Computed values

Calculations on a pair made of W incorporated on the Hf sublattice and S incorporated on the O sublattice in monoclinic HfO2 (space group P2_1/c) (charge 0, spin 1, on the O site with 3 Hf at a mean 2.08 Å, about C1 symmetry, nucleus: Hf with 6 O at 2.03 to 2.25 Å and 1 S at 2.53 Å, 3.49 Å from the atom with the most spin) with PBEsol on HSE06 geometries yield a N↑ − N↓ in the atom's Voronoi cell of 0.013 electrons.
Calculations on W substituting for Al at the Σ5 (210)[001] symmetric tilt grain boundary in NiAl with the CsCl structure (areal solute density 1/0.73 nm⁻²) with RPBE (remark: not checked against measurements) yield a segregation energy at the most stable site, relative to a substitutional site in bulk NiAl (negative = favorable segregation) of -0.75 eV.
Calculations on a pair made of Li incorporated on the Zn sublattice and Cu incorporated on the Zn sublattice in ZnO (charge -1, spin 1/2, about Cs symmetry, nucleus: Zn with 4 O at 1.94 to 1.99 Å, 3.13 Å from the atom with the most spin, mean of 2 alike) with HSE06 hybrid DFT yield a quadrupole coupling constant of ⁶⁷Zn of -7.83 MHz, an asymmetry parameter η of 0.49, a N↑ − N↓ in the atom's Voronoi cell of 0.001 electrons, a l = 0 projected spin population in the atom's PAW sphere of -0.001 electrons, a Np↑ − Np↓ in the atom's PAW sphere of -0.001 electrons and an integrated d spin density inside the atomic PAW sphere of 0.002 electrons.
Calculations on zincblende ZnO with 4.17% Al and 2.08% charge-compensating vacancies on the cation sublattice (fully relaxed Zn45Al2O48 supercell, one special quasi-random structure) with DFT-LDA yield an a-axis length of 4.481 Å.
With r2SCAN meta-GGA, we obtain for an O atom (bonded to 1 In and 2 Ga; to 2 In and 1 Ga without the defect; 1.63 Å from the defect) at an O vacancy with one H 3.4 Å away (charge +1; as H on metal; the missing O was bonded to 1 In and 3 Ga; the metals nearest to the vacant site are Ga at 1.8 Å, Ga at 2.0 Å, Ga at 2.2 Å, In at 2.7 Å and Ga at 3.3 Å) in amorphous indium-gallium oxide (1:2 In:Ga) (remark: such values missed their lab check; a learned potential made the glass) a NQCC C_Q for ¹⁷O of 3.51 MHz and an electric field gradient asymmetry parameter of 0.50.
With r2SCAN + Landauer transport, we obtain for Ru substituting for Al at the Σ5 (310)[001] symmetric tilt grain boundary in θ-CuAl2 (1.1 at/nm² of solute) (remark: this method missed its lab check on pure metals' clean boundaries; may include another fault beside the boundary; may not be converged) a change in specific resistance relative to the clean grain boundary of 0.223 fΩ m², a specific resistance (resistance × area) of 0.725 fΩ m², a mean electron reflectance of 40.2 % and a conductance per area from the Landauer formula of 0.5540 ×10¹⁵ S/m².
With HSE06 hybrid DFT, we obtain for C at an interstitial site in c-BN (-1 charge state with 1 unpaired e⁻) (remark: from a small supercell, whose images affect the defect strongly) an on-site spring constant k_min of carbon in the most compliant direction of 14.0 eV/Å², an on-site force constant of C along the intermediate principal axis of 64.8 eV/Å² and a maximum principal value of the onsite force-constant tensor Φii of the carbon atom of 82.7 eV/Å².
Calculations on the complex between the products Rh(CH3S)(CO)2 and CH3CHCH2 of the gas-phase Rh(CH2CHCH2)(CO)2 + CH3SH protolysis (S = 0) with PW6B95-D3(BJ)//ωB97X-D3(BJ) (remark: not checked against measurements) yield an enthalpy relative to the separated reactants at 298 K of -54.7 kJ mol⁻¹.
With binary-encounter-Bethe (BEB) theory on G0W0 levels//ωB97X-D3(BJ), we obtain for gaseous WF3Cl3 (name: trichlorotrifluorotungsten) (remark: not checked against measurements) a total electron-impact ionization cross section Q_ion(100 eV) of 16.9 Å², a total electron-impact ionization cross section Q_ion(200 eV) of 14.1 Å², a total electron-impact ionization cross section Q_ion(500 eV) of 8.62 Å² and a total electron-impact ionization cross section Q_ion(1000 eV) of 5.32 Å².
With RPBE-D3//r2SCAN+rVV10, we obtain for N2O adsorbed on Cl-terminated Si(111), with one Cl on each top Si atom (undissociated, 0.87 molecules/nm²) (remark: not checked against measurements) an E_ads (negative for stable adsorption) of -0.12 eV.
Calculations on a top Si atom (originally bonded to 4 O) carrying 3 CH3COO (the surface has 3 H on its O atoms) on amorphous SiO2 at a free-OH density of 1.4 nm⁻² (1.45 nm² surface cell) with r2SCAN+rVV10 (remark: a state may be metastable; another Si also takes a fifth neighbour, which the equation doesn't show; one patch of a glass that a learned potential made; the site is in a strained three-membered ring; the surface is metastable, as it has a lower form) yield an outward displacement of the Si atom of 0.89 Å.
With r2SCAN meta-GGA, we obtain for an In atom (with a share of the trapped electrons; neighbours O at 2.11, 2.13, 2.14, 2.16 and 2.46 Å; nearest metal In at 2.96 Å; 2.21 Å from the defect) at an O vacancy with one H 2.0 Å away (charge -1; as H on metal; the missing O was bonded to 3 In and 1 Ga; the metals nearest to the vacant site are Ga at 1.8 Å, In at 1.8 Å, In at 2.2 Å, In at 2.4 Å and Ga at 3.8 Å) in amorphous In-Ga-Zn oxide (In:Ga:Zn = 3:2:1) (remark: a learned potential made the glass; it may ionize in a larger cell; metals trap two of the electrons, and in HSE06 such forms are almost never as stable as charge +1) a change in atomic-sphere s occupancy Δns (same atom, with the defect minus without) of 0.06.
With r2SCAN on HSE06 geometries, we obtain for a pair made of Mn incorporated on the Ga sublattice and Ca incorporated on the Ga sublattice in GaN (charge -1, spin 2, about Cs symmetry, nucleus: N with 1 Mn at 1.87 Å, 2 Ga at 1.91 Å and 1 Ca at 2.26 Å, 1.87 Å from the atom with the most spin) a CQ(¹⁴N) of -2.14 MHz and a N↑ − N↓ in the atom's Voronoi cell of -0.017 electrons.
With rev-vdW-DF2, we obtain for adsorbed CH3 on iPr-dad-precovered (0.6 nm⁻²) Co/Si-terminated CoSi(100) (1.56 nm² cell, iPr-dad: 1,4-diisopropyl-1,4-diazabutadiene) (remark: this method missed its lab check on clean surfaces) an adsorption energy (negative values indicate binding) of -2.31 eV.
Calculations on N on P's site next to interstitial H in zinc-blende InP (space group F-43m) (charge 0, spin 1/2, about C3v symmetry, nucleus: H with 1 N at 1.03 Å, part of the defect, 2.32 Å from the atom with the most spin) with HSE06 hybrid DFT yield an A_iso(¹H) of -25.6 MHz, a T(¹H) (A∥ = A_iso + 2T) of 19.4 MHz, a N↑ − N↓ in the atom's Voronoi cell of 0.215 electrons, a l = 0 projected spin population in the atom's PAW sphere of -0.005 electrons and a Np↑ − Np↓ in the atom's PAW sphere of 0.013 electrons.
With r2SCAN meta-GGA, we obtain for an In atom (bonded to 5 O; 3.41 Å from the defect) at interstitial H (charge -1; as a hydroxyl; nearest metals Zn at 2.4 Å, Ga at 2.5 Å, Zn at 2.6 Å, Ga at 2.6 Å and In at 3.1 Å) in a-In–Ga–Zn–O with cation ratio In:Ga:Zn = 1:4:1 (remark: not checked against measurements; a learned potential made the glass; metals trap two of the electrons, and in HSE06 such forms are almost never as stable as charge +1; includes a lasting rearrangement of the glass; without the cell's charged background, about 0.2 eV higher per unit of positive charge; with the core hole its sign may differ) an In 1s BE shift (initial state only) vs. mean In BE of the defect-free film of -0.06 eV and an initial-state chemical shift of the In 1s XPS binding energy from the same atom's defect-free value of -0.10 eV.
With PW6B95-D3(BJ)//ωB97X-D3(BJ), we obtain for the homogeneous gas-phase protolytic reaction between Pt(CH3)2(CO)2 and CH3OH producing Pt(CH3O)(CH3)(CO)2 and CH4 (remark: the same calculation in ωB97M-V missed its lab check on transition metals' reaction enthalpies) an enthalpy change of the reaction at 298 K of -19.5 kJ mol⁻¹.
Calculations on Ce-doped polar orthorhombic Hf0.5Zr0.5O2 (Pca2₁) with Ce on 12.5% of cation sites ((001)-oriented film at +2% epitaxial strain, biaxial, one Hf14Zr14Ce4O64 special quasirandom structure, uniform switching in which polar layers become spacers and vice versa) with r2SCAN+rVV10 (remark: not checked against measurements) yield a ΔE between final and initial polarization states, E_final − E_initial, with dopants kept on their original sites of 3.9 meV per formula unit and a Ps along c (ΔP/2) of 41.0 μC cm⁻².
With harmonic transition-state theory on optB88-vdW//rev-vdW-DF2, we obtain for the reaction Rh(hfac)(CO)2* → Rh(hfac)(CO)* + CO* on Rh(211) precovered with 4.5 Si per nm² (1.78 nm² cell, hfac: hexafluoroacetylacetonate) (remark: the same calculation in rev-vdW-DF2 missed its lab check on clean surfaces' barriers; DFT didn't follow the whole path; may be too fast, as any rise to the separated fragments isn't counted) a lg(k_fwd/s⁻¹) at 200 °C of 11.2, a lg(k_fwd/s⁻¹) at 300 °C of 11.6, a lg(k_fwd/s⁻¹) at 400 °C of 11.9 and a log10 γ at 300 °C, γ = reaction probability per gas-surface collision of 0.0.
With HSE06 hybrid DFT, we obtain for a pair made of N incorporated on the O sublattice and F incorporated on the O sublattice in HfZrO4 (space group Pc) (polar orthorhombic phase, Hf and Zr in alternate (001) planes, charge +1, spin 1/2, on the O site with 1 Hf and 2 Zr at a mean 2.11 Å and the O site with 2 Hf and 1 Zr at a mean 2.11 Å, about C1 symmetry, nucleus: O with 2 Zr at 2.03 to 2.14 Å and 1 Hf at 2.14 Å, 2.82 Å from the atom with the most spin) (remark: this charge is never the stable one) a ¹⁷O principal hyperfine coupling constant (smallest in magnitude) of -5.24 MHz, a ¹⁷O principal hyperfine coupling constant (middle by magnitude) of -5.34 MHz, a principal component of A(¹⁷O) with the largest absolute value of -17.4 MHz and a core-polarisation term of the isotropic ¹⁷O HFCC of 3.10 MHz.
With PBE0-D3(BJ)/SMD//B3LYP-D4, we obtain for the aqueous cleavage of the Ge-O bond of Ge(OH)F2-OSiH3 (a cluster model of SiGe's oxide) by H3PO4 (3 further explicit waters, etchant at 1 mol/L, associative path) (remark: this method missed its lab check) an activation free energy at 25 °C (largest rise from the reactants or any earlier minimum, on or off the pathway) of 33.3 kJ mol⁻¹ and a log10 of the per-bond transition state theory rate in s⁻¹ at 25 °C in 1 M etchant of 7.0.
Calculations on Cd incorporated on the Sn sublattice in rutile SnO2 (Q = 0, S = 1, pseudo-D2h symmetry) with PBEsol on HSE06 geometries yield a total cadmium spin population of 0.24 electrons, a total oxygen spin population of 1.76 electrons and a total tin spin population of -0.01 electrons.
With ωB97M-V//ωB97X-D3(BJ), we obtain for the exit-channel complex of the gas-phase WO(CH3)Cl3 + Al(CH3)3 → WO(CH3)2Cl2 + Al(CH3)2Cl ligand exchange (S = 0) (remark: not checked against measurements) an enthalpy relative to the separated reactants at 298 K of -150.1 kJ mol⁻¹.
With optB88-vdW//rev-vdW-DF2, we obtain for the reaction SiH2Cl2* → SiH2Cl* + Cl* on Si-terminated NbSi2(10-12) precovered with 6.5 Br per nm² (1.53 nm² cell) (remark: the same calculation in rev-vdW-DF2 missed its lab check on clean surfaces' barriers; the surface itself rearranges; an adsorbed state may be short-lived; the layer rearranges into a higher form than its reference, and a lower one may exist; only an estimate, as no saddle converged) an energy barrier for the surface reaction from the adsorbed initial state of 1.43 eV.